compound, space group, case, method, remark, result
Y3Si2I, P-3m1, -, PET-OMat-S (machine-learned potential), -, formation energy -0.85 eV atom⁻¹
ordered In0.25Ga0.75N, P3m1, "neutral missing Ga atom (VGa) (site 3 of 3), 32-atom supercell, referenced to the pure elements", r2SCAN meta-GGA, -, energy of formation 6.72 eV
Cu3SbSe4, I-42m, "neutral antisite Cu on the Sb sublattice (CuSb), supercell size: 32 atoms", DFT (PBEsol), -, density of electronic states g(E) within roughly 0.4 eV on either side of the Fermi level 0.500 states/eV per atom
Al3S4, Fd-3m, "neutral missing Al atom (VAl) (6-fold site), supercell size: 56 atoms", DFT (PBEsol), -, average outward displacement of the defect's nearest neighbors -0.007 angstrom; max. displacement of host atoms 0.136 angstrom
alpha-GeSe, Pnma, "2D sheet, 2L", rev-vdW-DF2, doubtful, cleavage energy 0.48 J m⁻²
ScZnAlO4, R3m, -, DFT (PBE), doubtful, m_h* (harmonic average over directions) 1.080 m_0
TaNbPN, P1, -, PET-MAD-S 1.6 (machine-learned potential), -, polycrystalline transverse sound velocity 3.687 km/s; Θ_D (elastic) 511.3 K
CoCuSi4, R-3m, "(11-20) slab, 7.7 Å slab", DFT (PBEsol), -, surface energy 1.32 J m⁻²
NaSrAs, P-62m, "(10-10) surface, 20.2 Å film", PBE0@PBE, -, E_vac − E_CBM 1.84 eV
TaAs2, C2/m, -, PET-OMat-S (machine-learned potential), -, V/N 18.4 Å^3/atom
CsCl-type YRh, -, "(110) slab, 9.6 Å slab", PET-MAD-S 1.6 (machine-learned potential), -, surface energy 1.39 J m⁻²
Ca6BiSiN2, Fm-3m, "neutral antisite Bi on the Si sublattice (BiSi), 40-atom supercell, referenced to the pure elements", DFT-LDA, -, energy of formation -2.54 eV
ordered Rb0.5K0.5WO3, Fm-3m, -, PET-OMAD-S (machine-learned potential), -, bulk modulus K 207 GPa
ordered Ba0.5Sr0.5MnO3, P-6m2, -, LDA+U, not the ground state; doubtful: the cell and its end members may not have kept one structure, formation energy referenced to the P63/mmc phases of BaMnO3 and SrMnO3 13.25 meV atom⁻¹
GeSb2Se2Te2, R3m, -, rVV10, -, elastic tensor component C13 25.72 GPa; elastic tensor component C33 48.93 GPa; elastic tensor component C44 26.96 GPa; ν_VRH 0.260
InGa5Al2As8, Pm, -, DFT (PBEsol), -, m_e* 0.04 m_0